DFT results

HfTi4NbN6 in P4/mmm was studied in DFT (LDA), where its electronic density of states near the Fermi level (within about 0.4 eV) equals 0.429 states/eV per atom.
V₂Ru in C2/m was studied in WC, where its electronic density of states near the Fermi level (within about 0.4 eV) equals 0.805 states/eV per atom.
Within AM05, FeC2 in Immm is found to have an electronic density of states near the Fermi level (within about 0.4 eV) of 0.409 states/eV per atom.
Within DFT (PBEsol), SrCdAl₄ in Cmmm is found to have an electronic density of states near the Fermi level (within about 0.4 eV) of 0.465 states/eV per atom and a highest phonon frequency at q = 0 for the cell used in the calculation of 309.6 cm-1.
HfZn3 in I4/mmm was studied in hybrid DFT (HSE06), where its electronic density of states near the Fermi level (within about 0.4 eV) equals 0.256 states/eV per atom and its highest phonon frequency at q = 0 for the cell used in the calculation equals 208.9 cm-1.
Within DFT (r2SCAN), ScNbGe in P4/nmm is found to have an electronic density of states near the Fermi level (within about 0.4 eV) of 0.720 states/eV per atom.
Within rVV10, WTe3Se8 in R-3m (at 1 GPa) (remark: doubtful) is found to have an electronic density of states near the Fermi level (within about 0.4 eV) of 0.407 states/eV per atom.
Within HSE03, Nb₅Mo₃C₄ in Cm is found to have an electronic density of states near the Fermi level (within about 0.4 eV) of 0.348 states/eV per atom and a ΔH_mix relative to Mo₂C (P3̄m1) and Nb₂C (P3̄m1) of -24.82 meV/atom.
Within DFT (PBEsol), WIrNiSi₃ in Pmm2 is found to have an electronic density of states near the Fermi level (within about 0.4 eV) of 0.577 states/eV per atom and a highest phonon frequency at q = 0 for the cell used in the calculation of 374.5 cm-1.
LaGaAl in Amm2 was studied in DFT (PBEsol), where its electronic density of states near the Fermi level (within about 0.4 eV) equals 0.714 states/eV per atom, its arithmetic mean of the Voigt and Reuss shear moduli equals 52.75 GPa, its E_Hill equals 126.4 GPa, its highest phonon frequency at q = 0 for the cell used in the calculation equals 329.8 cm-1, its free-carrier plasma energy averaged over all directions equals 3.687 eV and its mean ρ_0 × λ over crystal directions equals 18.02 10⁻¹⁶ Ω m².
Within DFT (PBEsol), Ga₂Al₃Se₈ in C2/m is found to have an electronic density of states near the Fermi level (within about 0.4 eV) of 0.273 states/eV per atom, an arithmetic mean of the Voigt and Reuss shear moduli of 29.29 GPa, an E_Hill of 76.42 GPa, a Poisson's ratio (Hill) of 0.304, a longitudinal wave velocity of the polycrystalline aggregate of 4.550 km/s and a transverse sound velocity v_t of the polycrystalline aggregate of 2.412 km/s.
Within DFT (r2SCAN), Mg6Hf2ZrIn3 in C2/m is found to have an electronic density of states near the Fermi level (within about 0.4 eV) of 0.414 states/eV per atom.
Ti₃C₂Ge in P6₃/mmc (under biaxial strain of +0.8% in the (0001) plane) was studied in DFT (r2SCAN), where its electronic density of states near the Fermi level (within about 0.4 eV) equals 0.314 states/eV per atom, its strain energy equals 2.010 meV/atom and its ⟨σ_∥⟩ (tension positive) equals 3.289 GPa.
Within r²SCAN+SOC, Cu₂HgSnSe₂Te₂ in C2 is found to have an electronic density of states near the Fermi level (within about 0.4 eV) of 0.100 states/eV per atom.
ordered PtSi₀.₂₅Ge₀.₇₅ in Pm was studied in r²SCAN+SOC, where its electronic density of states near the Fermi level (within about 0.4 eV) equals 0.255 states/eV per atom and its ΔH_mix relative to PtSi (Pnma) and PtGe (Pnma) equals 3.411 meV/atom.
Within optB88-vdW, Nb₂Sn in Fmmm is found to have an electronic density of states near the Fermi level (within about 0.4 eV) of 0.568 states/eV per atom.